Calculated properties

- ordered In₀.₂₅Ga₀.₇₅P (P4̄m2): SCAN atomic volume 21 A^3/atom
- L10 CuNi, -0.8% (001) biaxial strain: DFT (PBEsol) atomic volume 11 A^3/atom
- K₄P₂Zn (R3̄m), +4.5% (0001) biaxial strain, out-of-plane dimension fixed: DFT (PBEsol) lowest zone-center optical phonon frequency (negative if imaginary) 47.10 cm⁻¹
- NbSe₂ (niobium(IV) selenide), two-dimensional (2D) nanosheet, under an in-plane biaxial strain of +2%: DFT (PBE) (remark: without LO-TO splitting) highest-frequency Γ mode without LO–TO splitting 271 cm⁻¹
- CaZrSn2Si2 (Imm2): DFT (PBE) density of states within about 0.2 eV of the Fermi energy 0.526 states/eV per atom
- CsCl-type AuLi (Pm3̄m): DFT (PBE) (remark: without LO-TO splitting) highest-frequency Γ mode without LO–TO splitting 320 cm⁻¹
- KNO3 phase IV (Pnma): DFT (PBE) calculated E_g 2.9 eV
- L21 Co₂SiV: DFT (r2SCAN) density of states within about 0.2 eV of the Fermi energy 0.629 states/eV per atom, average band velocity magnitude at E_F 2.351 10⁵ m/s, spin polarization near the Fermi level 99.88 %, largest single-site spin moment (m_max) 1.188 Bohr magnetons
- Fe₂PdZn (P4/mmm): DFT (PBEsol) (remark: not the ground state) ρ 9.122 g/cm3, nearest-neighbor distance averaged over all atoms 2.562 angstrom, cell parameter a 3.072 angstrom, c lattice constant 5.467 angstrom, ⟨d_NN⟩ (Fe site, 14-fold coordination) 2.735 angstrom
- Cs2PbO3 (Cmc21): DFT (PBE) atomic volume 24 A^3/atom
- InSb (indium monoantimonide): DFT (PBEsol) cell parameter a 6.522 angstrom, ρ 5.665 g/cm3, nearest-neighbor distance averaged over all atoms 2.824 angstrom; vs measured: a = 6.48 Å (cubic), density = 5.775 g/cm³ (cubic, 300 K)
- PdNi6 (Immm): MEAM (force field) atomic volume 12 A^3/atom
- Bi2RuFeO6 (R3): HSEsol (remark: doubtful) largest single-site spin moment (m_max) 4.128 Bohr magnetons
- Hg₄SSeTe₂ (Pm): PET-OMat-S+D3(BJ) (machine-learned potential) formation enthalpy -0.1 eV atom⁻¹
- ordered Ge₀.₂₅Si₀.₇₅O₂ (P321), -2% (0001) biaxial strain: DFT (PBEsol) strain energy E_s 3.105 meV atom⁻¹, mean biaxial stress (tension positive) -1.381 GPa
- Ti2SiGe3 (Pc): DFT (PBE) density of states within about 0.4 eV of the Fermi energy 0.375 states/eV per atom, relative energy vs. C2 ordering -4.086 meV atom⁻¹